Computed values

BiTeSe3 (#11) by r²SCAN+rVV10 → net magnetic moment 0.0 μB/atom
NiZnAl4 (#166) by GGA-PBEsol → net magnetic moment 0.0 μB/atom
Ni11O12 (#151) by r²SCAN+U → net magnetic moment 0.2 μB/atom
BiMnGaO5 (#55) by r²SCAN+U → net magnetic moment 0.0 μB/atom
BaBiSe3 (P212121) by r²SCANh → net magnetic moment 0.0 μB/atom
2H-WSe2 by optB86b-vdW → net magnetic moment 0.0 μB/atom
ScInSe2 (#166) by r²SCAN+rVV10 → net magnetic moment 0.0 μB/atom
CdAlGe3Si3AsS (#160) by HSEsol → net magnetic moment 0.0 μB/atom